formula	case	method	remark	energy for the molecule to squeeze through the adlayer, with the gas-phase molecule as zero [eV]
H$_2$ on Al/Sc-terminated Al$_3$Sc(111) with 6.0 preadsorbed I atoms/nm²	1.16 nm² cell	r²SCAN+rVV10//rev-vdW-DF2	a rough estimate, and no saddle	0.25
TaF$_5$ on Si-terminated TaSi$_2$(10$\bar{1}$2) with a preadsorbed CH$_3$ density of 6.5 × 10¹⁴ cm⁻²	1.53 nm² cell	RPBE//rev-vdW-DF2	a rough estimate, and no saddle	2.17
Cu(hfac)(cod) adsorbed on Al-terminated θ-CuAl2(001) precovered with 3.8 C2H5 per nm²	1.83 nm² cell, cod: 1,5-cyclooctadiene, hfac: hexafluoroacetylacetonate	optB88-vdW//rev-vdW-DF2	a rough estimate, and no saddle; the path's top lies elsewhere	0.07